| Compound | Symmetry | Functional | Remark | Result |
|---|---|---|---|---|
| Sn5S6Te4 | #156 | rev-vdW-DF2 | - | volume 26.2 Å³/atom |
| NiGe2 | #12 | PET-OMat-S (machine-learned potential) | without LO-TO splitting | highest zone-center phonon 258 cm-1 |